{"compound": "a-La₂Si₂O₇", "system": "one Ar atom, at one cell's bottleneck, in a ring of 2 La, 2 Si and 4 O atoms, centred 1.89 Å from the nearest atom of the undisturbed glass, closest contact Ar to O 2.49 Å", "method": "PBE0-D3(BJ) on r2SCAN+rVV10 geometries", "remark": "not checked against measurements; a learned potential made the glass; bonds of the glass change", "permeation barrier (highest point on the lowest-barrier path through the glass, relative to the free gas) [eV]": 2.86, "E_TS − E_min for diffusion (TS: highest point of the easiest path through the glass, min: lowest-energy site) [eV]": 2.32}
{"compound": "rhombohedral Bi₂Te₃", "space_group": "R3̄m, #166", "system": "Bi-site Y (Y_Bi)", "method": "r2SCAN+rVV10 with HSE06 band edges", "remark": "this method missed its lab check", "sole stable charge state [e]": 0.00}
{"compound": "α-cristobalite SiO2(101) with 4.9 single silanols per nm²", "system": "band of the umbrella of CH3 bonded to O (one mode per cell) at the reacting site after the step O-HfCl3* + MeOH → O-HfCl2(OMe)* + HCl (earlier: HfCl4 binds at O-H and loses Cl as HCl), 1.6 nm² cell", "method": "rev-vdW-DF2", "remark": "not checked against measurements; the product may have lower forms", "per-cell infrared absorption intensity for light polarized normal to the surface [km/mol]": 0.3}
{"compound": "the reaction CO* → C* + O* on Si-terminated TaSi2(10-12) precovered with 15.7 Si per nm²", "system": "1.53 nm² cell", "method": "harmonic transition-state theory on RPBE//rev-vdW-DF2", "remark": "an adsorbed state may be short-lived; the layer has a lower arrangement that the search missed; the saddle has no imaginary mode on a rigid slab; the surface itself rearranges; the layer is metastable", "log10 of the forward rate constant in s⁻¹ at 200 °C": 1.4, "log10 of the forward rate constant in s⁻¹ at 300 °C": 3.2, "log10 of the forward rate constant in s⁻¹ at 400 °C": 4.5}